Cd3MnBr8 [R-3m] was studied in r2SCAN+U+rVV10, where its electron effective mass equals 0.32 m0.
Within r2SCAN+U, Ra2CoMoO6 [Fm-3m] is found to have an electron effective mass of 2.40 m0.
Ac2AlVO6 [C2/m] was studied in r2SCAN+U, where its electron effective mass equals 2.00 m0.
Fe2VO3(PO4) [Cm] was studied in r2SCAN+U, where its electron effective mass equals 7.20 m0.